BEEF-vdW gives ZrSc₄S (C2/c) (2 GPa) a D(E) averaged from about 0.4 eV below to about 0.4 eV above EF of 1.053 states/eV per atom.

HSEsol predicts that Cu₄NiRh₅ (P3m1) has a calculated electronic band gap of 0.00 eV.

DFT (PBEsol) predicts that InNaAsH (P6₃mc) has a volume of 20.8 Å³ per atom.

DFT-LDA predicts that ordered Cs₀.₅Rb₁.₅PdH₄ (P4̄) (2 GPa) (remark: doubtful) has a directionally averaged hole effective mass (harmonic mean) of 8.575 m₀.

SCAN gives MnCdS₂ (Cm) ((100) in-plane biaxial strain of +0.5%) an electron effective mass m* of 0.26 m₀.

SCAN+rVV10 gives NbInF₅ (Imma) a D(E) averaged from about 0.4 eV below to about 0.4 eV above EF of 0.421 states/eV per atom.

DFT (PBEsol) gives ordered AgCd₀.₅Zn₁.₅GaS₄ (P1) (-3% uniaxial deformation along [010]) a directionally averaged hole effective mass (harmonic mean) of 0.439 m₀, a total energy per atom referenced to zero strain of 4.192 meV/atom and a uniaxial stress σ (positive in tension) of -2.014 GPa.

HSE06+D3 gives CSe₂ (P4₂/mnm) (0.5 GPa) a calculated direct gap Eg,dir of 2.966 eV, an elastic tensor component C11 of 5.82 GPa, an elastic tensor component C12 of 6.23 GPa, an elastic tensor component C13 of 4.51 GPa, an elastic tensor component C33 of 7.22 GPa and an elastic tensor component C44 of 1.79 GPa.